DFT results

Formula	Symmetry	Case	Functional	Remark	Result
Al1 N1	-	missing N atom next to a Si substitutional on Al (VN–SiAl), most stable configuration of each charge state	DFT-r2SCAN	its two charges lie on unlike sites or axes; not checked against measurements	transition level ε(+1/0) measured from the VBM 3.26 eV; pressure coefficient of ε(+1/0) − E_V 1 meV/GPa; pressure dependence of the (+1/0) level depth below E_C, d(E_C − E_T)/dP 41 meV/GPa
the reaction NCCN* → CCN* + N* on Ir(211)	-	-	optB88-vdW//rev-vdW-DF2	the same calculation in rev-vdW-DF2 missed its lab check	forward barrier E_a,fwd, referenced to the adsorbed reactant 0.52 eV
a-Si₃N₄ with 4.3 F/nm² and 4.3 NH/nm²	-	reaction N-H* + MoCl5 → N-MoCl4* + HCl, 1.16 nm² surface unit cell, gas-phase pressure of 10 Pa	transition-state theory on HSE06-D3(BJ)//r2SCAN+rVV10	r2SCAN+rVV10 missed its lab check on sticking probabilities; its edge-sharing tetrahedra may be unusually reactive; one patch of a glass that a learned potential made; the slab has a lower form	log10 of net reaction events per site per second at 150 °C, disregarding competing reactions 2.9; log10 of net reaction events per site per second at 250 °C, disregarding competing reactions 2.3; log10 of net reaction events per site per second at 350 °C, disregarding competing reactions 1.8; log10 of net reaction events per site per second at 450 °C, disregarding competing reactions 1.5
a-InGaO (In:Ga = 3:1)	-	In atom (bonded to 6 O; 3.85 Å from the defect) at interstitial H (charge +1; as a hydroxyl; nearest metals In at 2.5 Å, In at 2.6 Å, In at 2.8 Å, In at 2.9 Å and In at 2.9 Å)	DFT-r2SCAN	such values missed their lab check, which had only other elements; a learned potential made the glass	C_Q(¹¹⁵In) 161 MHz; asymmetry parameter of the nuclear quadrupole interaction 0.65
the gas-phase dissociative electron attachment e⁻ + (CF3)2CHOH → CF3CHCF3 + OH⁻	-	parent molecule: hexafluoroisopropanol	r2SCAN-D4//ωB97X-D3(BJ)	not checked against measurements	reaction threshold energy from thermochemistry at 0 K 2.17 eV
vanadium–hafnium neutral-atom pair in isolation	-	state: lowest found, energy reference: free atoms	scalar-relativistic PBE0	not checked against measurements	pair potential V(r) at r = 0.3 Å 9232.8 eV; pair potential V(r) at r = 0.35 Å 6141.1 eV; pair potential V(r) at r = 0.4 Å 4174.7 eV; pair potential V(r) at r = 0.45 Å 2897.5 eV; pair potential V(r) at r = 0.5 Å 2063.3 eV; pair potential V(r) at r = 0.6 Å 1115.6 eV
amorphous SiO2 with 4.1 OH per nm²	-	reaction O-H* + AlCl3 → O-AlCl2* + HCl at a full inhibitor layer of (dimethylamino)trimethylsilane (bound by SiMe3(NMe2) + H* → SiC3H9* + C2H7N; 2.8 per nm²), less one molecule per cell,, 1.45 nm² cell, gas at 10 Pa	transition-state theory on optB88-vdW//r2SCAN+rVV10	not checked against measurements; one patch of a glass that a learned potential made; the slab has a lower form; with estimated vibrations	k_B T² d ln k/dT for the reaction from the adsorbed state at 250 °C 0.64 eV; log k (base 10, k in s⁻¹) for the surface reaction from the adsorbed state at 250 °C 6.9; log10(k_rev/s⁻¹) at 250 °C 7.4; Arrhenius-form activation energy for release of the gaseous product from the surface at 250 °C 0.38 eV; decadic logarithm of the rate constant for release of the gaseous product from the surface in s⁻¹ at 250 °C 12.0; log10 of the probability of reaction per gas-surface collision at 250 °C 0.0
cyclo[CCCH(O)CHCH]* → cyclo[CCCCH(O)CH]* + H* on Ru(10-15)	-	-	rev-vdW-DF2	this method missed its lab check	forward barrier E_a,fwd, referenced to the adsorbed reactant 0.75 eV
wurtzite-type Al₀.₇₅Sc₀.₂₅N with boron substituted on 8.33% of the cation sites	-	(0001) film with ε_xx = ε_yy = -1% in the film plane, one Al₃₂Sc₁₂B₄N₄₈ SQS supercell, all dipoles reversed together via the layered hexagonal structure	DFT-PBEsol	-	half the switched polarization along c 123.6 μC/cm2
gaseous LaFCl2	-	name: dichlorofluorolanthanum	ωB97X-D3(BJ)	-	Hirshfeld atomic charge of La 1.06 e; Hirshfeld atomic charge of F -0.38 e; Hirshfeld charge on each Cl atom -0.34 e
a-InZnO (In:Zn = 5:1)	-	Zn atom (neighbours O at 1.98, 1.99, 2.09, 2.10 and 2.11 Å; nearest metal Zn at 2.86 Å; 4.25 Å from the defect) at an O vacancy holding two H (charge +1; as two H on metals; the missing O was bonded to 3 In; nearest metals In at 2.1 Å, In at 2.1 Å, In at 2.2 Å, Zn at 3.3 Å and Zn at 3.4 Å)	LAK on r2SCAN geometries	a learned potential made the glass; the structure isn't a minimum in HSE06; the isotropic part lacks core polarization; this form is never the stable one in HSE06	isotropic HFCC of ⁶⁷Zn -23.1 MHz; principal ⁶⁷Zn HFCC (smallest in magnitude) -18.4 MHz; intermediate-magnitude principal component of the zinc-67 hyperfine interaction -20.0 MHz; principal ⁶⁷Zn HFCC (largest in magnitude) -30.8 MHz
tetragonal La1 Ni9 Si2	I4₁/amd, no. 141	r²SCAN geometry	r2SCAN + Boltzmann transport with a constant relaxation time	this method missed its lab check on Hall coefficients for a constant mean free path; so anisotropic that a polycrystal's value can lie far from the mean	ordinary R_H at 295 K (H ∥ a, low-field limit, negative if electron-like) 1.10 ×10⁻¹⁰ m³/C; ordinary part of the weak-field Hall coefficient at 295 K for H//c (R_H < 0 if electron-like) -3.78 ×10⁻¹⁰ m³/C; low-field ordinary Hall constant at 295 K, averaged over field directions (positive if hole-like) -0.530 ×10⁻¹⁰ m³/C
gas-phase reaction AlH2(vinyl) → AlH2 + vinyl	-	-	a collision-limit estimate on r2SCAN-D4//PBE0-D3(BJ)	not checked against measurements	log₁₀ of the upper-bound high-pressure-limit rate coefficient in s⁻¹ at 200 °C -20.6; log₁₀ of the upper-bound high-pressure-limit rate coefficient in s⁻¹ at 300 °C -13.9; log₁₀ of the upper-bound high-pressure-limit rate coefficient in s⁻¹ at 400 °C -9.1
gas-phase negative-ion formation process BaBr + e⁻ → Br⁻ + Ba	-	-	ωB97M-V//ωB97X-D3(BJ)	not checked against measurements	reaction threshold energy from thermochemistry at 0 K 0.63 eV
chd adsorbed on Al-terminated γ-TiAl(110)	-	chd: 1,3-cyclohexadiene	r2SCAN+rVV10//rev-vdW-DF2	the same calculation in rev-vdW-DF2 missed its lab check on binding energies; the slab's lower magnetic state isn't used	harmonic Gibbs free energy of adsorption at 10 Pa and 200 °C 0.51 eV; harmonic Gibbs free energy of adsorption at 10 Pa and 300 °C 0.75 eV; harmonic Gibbs free energy of adsorption at 10 Pa and 400 °C 0.98 eV
SiH₃SiH* dissociation to SiH₃* and SiH* on the silicon-terminated hexagonal MoSi₂(10-11) surface	-	-	r2SCAN+rVV10//rev-vdW-DF2	the same calculation in rev-vdW-DF2 missed its lab check; the surface itself rearranges; an earlier saddle may be higher	forward barrier E_a,fwd, referenced to the adsorbed reactant 0.71 eV
diamond cubic Si	Fd-3m	Mg on Si's site, charge -2, no free-carrier scattering, 1e20 defects/cm³	HSE06 (partly with r2SCAN force constants) + T-matrix and Boltzmann transport	the same calculation in r2SCAN missed its lab check on dopants that give free carriers	k_L (T = 200 K) 141 W m-1 K-1; k_L (T = 400 K) 72.2 W m-1 K-1; k_L (T = 600 K) 49.8 W m-1 K-1
gas-phase oxidative addition WCp2 + H2O → WHCp2(OH)	-	-	transition-state theory with Eckart tunneling on ωB97M-V//ωB97X-D3(BJ)	this method missed its lab check on rates; needs a change of spin, so may be far slower; may be far slower at low pressure; strong spin-orbit coupling is left out	log10 of the HPL rate coefficient (cm³ molecule⁻¹ s⁻¹) on the singlet PES at 100 °C -18.6; log10 of the HPL rate coefficient (cm³ molecule⁻¹ s⁻¹) on the singlet PES at 200 °C -17.8; log10 of the HPL rate coefficient (cm³ molecule⁻¹ s⁻¹) on the singlet PES at 300 °C -17.1; log10 of the HPL rate coefficient (cm³ molecule⁻¹ s⁻¹) on the singlet PES at 400 °C -16.6
clean α-Al₂O₃(0001) surface	-	surface Al atom (bonded to 5 O; 0.7 Å below the adsorbate-free surface's top heavy atom) beside reacted SiF2 (split into Si (on O) and 2 × F (on Al)), surface concentration Γ = 0.73 nm⁻²	r2SCAN ΔSCF on r2SCAN+rVV10 geometries	its lab check passed, but had no case like this; its calibration, in a metal, may not carry over; other products may be lower	Al 2p3/2 core ionization energy (relative to the vacuum level of the surface with no adsorbate, calibrated using one experimental peak) 78.77 eV
ligand exchange [Co(H₂O)₆]²⁺ + C₂H₄NO₂⁻ ⇄ [Co(C₂H₄NO₂)(H₂O)₄]⁺ + 2 H₂O in aqueous medium	-	ligand, in any protonation state: acetohydroxamate	r2SCAN-D4/SMD//B3LYP-D4 with 12 explicit outer waters	the same calculation in ωB97M-V/SMD missed its lab check; the method's mean absolute error on like measurements is 1.9 log units	lg K for complex formation at 25 °C 8.2
orthorhombic Ru1 Y3	Pnma, no. 62	r²SCAN geometry, c < a < b setting	r2SCAN+SOC	-	ρ₀λ product along a (constant mean free path approximation) 46.5 ×10⁻¹⁶ Ω m²; b-axis ρ₀λ figure of merit in the constant-mean-free-path approximation 33.4 ×10⁻¹⁶ Ω m²; ρ₀λ product along c (constant mean free path approximation) 33.8 ×10⁻¹⁶ Ω m²; ρ·λ (constant-MFP model, with ρ taken as 3/Tr σ) 37.0 ×10⁻¹⁶ Ω m²
beta-Ga₂O₃	C2/m, no. 12	Ti substitutional on Ga next to a C substitutional on O (TiGa–CO), charge -1, at a 4-fold site of O and a 6-fold site of Ga, C1 symmetry, local vibrational mode: the only one	RPBE at r2SCAN's lattice	its lab check passed, but had no case like this	vibrational frequency in the harmonic approximation 932 cm⁻¹
surface reaction CHNH_ads → CH_ads + NH_ads on Al₃Ta(110), Al termination	-	-	optB88-vdW//rev-vdW-DF2	not checked against measurements	surface reaction energy ΔE, each adsorbate in its own cell -0.99 eV
Ta(NtBu)(NEt2)3 adsorbed on fluorinated monoclinic HfO2(-111), with 18.3 F per nm²	-	intact molecule, surface coverage 0.57 nm^-2	ωB97M-V//r2SCAN+rVV10	not checked against measurements; the surface is metastable, as it has a lower form; a bond of the surface opens	adsorption energy (negative if bound) -1.72 eV
W	-	interstitial C (Cᵢ), in the lowest-lying minimum on its diffusion path	DFT-PBEsol	this method missed its lab check	defect relaxation volume 8.1 Å^3
Be-substituted rocksalt MgO (1 Be_Mg per 16-f.u. cell)	-	film of Cm symmetry, (111) orientation, epitaxially clamped to TiN	r2SCAN+rVV10	not checked against measurements	total-energy difference (strained minus stress-free cell) 6.0 meV per formula unit; average in-plane stress σ_avg (> 0 for tension) 4.4 GPa; biaxial misfit strain (+ tensile, − compressive) 1.18 %
yttrium–hafnium neutral-atom pair in isolation	-	lowest electronic state identified	scalar-relativistic r2SCAN	-	highest occupied orbital eigenvalue ε_H at 1.4 Å -2.73 eV; highest occupied orbital eigenvalue ε_H at 1.5 Å -2.79 eV; highest occupied orbital eigenvalue ε_H at 1.6 Å -2.77 eV; highest occupied orbital eigenvalue ε_H at 1.8 Å -2.55 eV; highest occupied orbital eigenvalue ε_H at 2 Å -2.80 eV; highest occupied orbital eigenvalue ε_H at 2.2 Å -2.85 eV
an isolated pair of neutral Sc and Kr atoms	-	lowest electronic state found, spin-unrestricted	scalar-relativistic r2SCAN	-	net number of unpaired electrons at 2 Å 1
amorphous InGaZnO4	-	O atom (bonded to 2 In and 2 Ga; 2.94 Å from the defect) at an O vacancy holding two H (charge 0; as two H on metals; the missing O was bonded to 3 In and 1 Zn; nearest metals In at 2.1 Å, In at 2.3 Å, Zn at 2.3 Å, In at 2.4 Å and Zn at 2.9 Å)	DFT-r2SCAN	not checked against measurements; a learned potential made the glass; includes a lasting rearrangement of the glass; with the core hole its sign may differ	initial-state contribution to the O 1s binding energy shift from the average over O atoms in the defect-free film 0.12 eV; initial-state ΔBE(O 1s) vs. the same atom without the defect 0.00 eV
iodine–tantalum neutral-atom pair in isolation	-	lowest state found, V(r)/(Z_1Z_2e²/4πε_0r)	scalar-relativistic r2SCAN	not checked against measurements; lacks spin-orbit coupling, which matters here	screening function at an interatomic distance of 1.8 Å 0.000301; screening function at an interatomic distance of 2 Å 6.66e-05; screening function at an interatomic distance of 2.2 Å -6.53e-05; screening function at an interatomic distance of 2.4 Å -0.000133
bond scission step c-[C(CC)CCH(O)CCHCH]* → c-[CCCH(O)CCHCH]* + C2* on Mo(111)	-	-	rev-vdW-DF2	the saddle has no imaginary mode on a rigid slab; the barrier may be too low, as DFT didn't follow the whole path	length of the breaking C-C bond at the TS 2.25 Å; Bader charge on the adsorbate in the transition state (net) -3.54 e; zero-point vibrational energy correction to the forward reaction barrier -0.07 eV
hcp Ru(0001) / Ca-terminated CrB-type CaSi(010) junction	-	layers bottom-up, 6:2 surface cells, max. strain 2%, close-packed directions parallel	PBEsol + Landauer transport	the same calculation in r2SCAN missed its lab check on sharp joins of pure metals; an idealized interface; may not be converged; sensitive to the cell, as the crystal has few channels; a lower structure may exist	AR 7.91 fΩ m²; average reflection probability R for electrons incident from the lower Ru side 94.7 %; mean backscattering probability for electrons from the upper CaSi 46.9 %; areal Landauer conductance 0.08960 ×10¹⁵ S/m²